BiVO4 in C2, (100) surface, 9.5 Å film / PBEsol / calculated lowest direct bandgap 2.441 eV
Cs3Rb2I5, (100) film, about 8 Å thick ({211} on the underlying cubic axes), with Na for the outermost Cs / HSE06 / calculated lowest direct bandgap 4.713 eV
CdHgS2 in P3m1, (11-20) surface, 6.2 Å film / HSE12s / calculated lowest direct bandgap 2.631 eV
trigonal BaZn2Bi2 intermetallic in P-3m1, (10-11) face, 7.2 Å film / r2SCAN / calculated lowest direct bandgap 0.645 eV